DFT results

Compound, Space group, System, Functional, Average nearest-neighbor outward relaxation at the defect site [angstrom], max. displacement of host atoms [angstrom]
Ge₃N₈Si₂Sn, C2, "neutral Ge-on-Si antisite (Ge_{Si}), 28-atom cell", PBEsol, 0.091, 0.102
O₂Si, I4̄, "neutral vacancy on the Si sublattice (V_{Si}), 36-atom cell", PBEsol, -0.330, 1.003
CuPt-ordered AsIn₂Sb, R3m, "neutral vacancy on the In sublattice (V_{In}) (next to 1 As and 3 Sb), 28-atom cell", PBEsol, -0.564, 0.620
GeSi₃Sn₂, P3m1, "neutral Sn-on-Ge antisite (Sn_{Ge}), 24-atom cell", PBEsol, 0.118, 0.151
LiScO2, I41/amd, "neutral Sc vacancy, 32-atom cell", PBEsol, 0.111, 0.289
B-Nb2O5, C2/c, "neutral O vacancy (next to 2 Nb), 28-atom cell", PBE, 0.230, 0.265
Hf2SnS6, P-3m1, "neutral Sn-on-S antisite (site 3 of 3), 36-atom cell", r2SCAN+D3(BJ), 0.096, 0.098
GaAl3O6, R3, "neutral Ga-on-Al antisite (site 2 of 3), 70-atom cell", PBE, 0.057, 0.077
HfZr2TiSi4, Pm, "neutral Si vacancy (site 1 of 4), 32-atom cell", r2SCAN, -0.011, 0.118
Au₂InSbSn₂, P4̄m2, "neutral Sn-on-Sb antisite (Sn_{Sb}), 24-atom cell", PBEsol, -0.033, 0.033
Al₇Cu, P2/m, "neutral vacancy on the Al sublattice (V_{Al}) (site 4 of 5), 32-atom cell", PBEsol, -0.046, 0.071
AlIn₃P₄, P4̄3m, "neutral vacancy on the P sublattice (V_{P}), 32-atom cell", r2SCAN, -0.146, 0.454
MgO₂Zn, P3m1, "neutral vacancy on the O sublattice (V_{O}) (site 2 of 6), 36-atom cell", PBEsol, 0.017, 0.041
CsF₄H₂K, I422, "neutral Cs-on-K antisite (Cs_{K}), under -1.5% of biaxial strain in the (001) plane, 32-atom cell", PBEsol, 0.186, 0.215
BeCo₂Si, Fm3̄m, "neutral vacancy on the Be sublattice (V_{Be}), 32-atom cell", PBEsol, 0.008, 0.022
gamma-AlLiO₂, -, "neutral Li-on-Al antisite (Li_{Al}), 32-atom cell", PBEsol, 0.139, 0.203
Ni₃PtSi₄, Pmc2₁, "neutral vacancy on the Ni sublattice (V_{Ni}) (site 1 of 3), 32-atom cell", PBE, -0.133, 0.258
AlGa₄PSb₄, Cm, "neutral vacancy on the Sb sublattice (V_{Sb}) (site 3 of 4), 30-atom cell", PBE, -0.158, 0.774
C₆NbTa₂Ti₂V, Amm2, "neutral vacancy on the C sublattice (v_{C}) (site 5 of 6), 24-atom cell", r2SCAN, 0.122, 0.227
Si5Ge3, P-43m, "neutral Si vacancy (next to 4 Si), 32-atom cell", PBEsol, -0.250, 0.250
AlBGa₂N₄, Pm, "neutral Al-on-Ga antisite (Al_{Ga}) (site 2 of 2), 32-atom cell", PBEsol, -0.046, 0.051
C15 Co₂Nb, -, "neutral vacancy on the Co sublattice (V_{Co}), 24-atom cell", PBE, -0.059, 0.063
KLaO₆Ti₂, P4/mmm, "neutral vacancy on the Ti sublattice (V_{Ti}), 40-atom cell", LDA, 0.097, 0.180
zinc-blende InP, F-43m, "neutral P-on-In antisite, 32-atom cell", PBEsol, -0.117, 0.117